## tetragonal SnPbO2 [P4/nmm, no. 129], +1.6% (001) biaxial strain, out-of-plane dimension fixed
PBE+D3(BJ) results
remark: without LO-TO splitting
ω_max(Γ): 466 cm^-1

## hexagonal In2CaSbP [P63mc, no. 186]
SevenNet-0 (machine-learned potential) results
remark: without LO-TO splitting
ω_max(Γ): 204 cm^-1

## tetragonal Hf2LaKO6 [I-42m, no. 121], uniaxial ε_[001] = +3%, ε⊥ = 0
PBEsol results
remark: without LO-TO splitting
ω_max(Γ): 761 cm^-1

## hexagonal WP (tungsten monophosphide) [P-6m2, no. 187], +3% (0001) biaxial strain, out-of-plane dimension fixed
PBEsol results
remark: without LO-TO splitting
ω_max(Γ): 376 cm^-1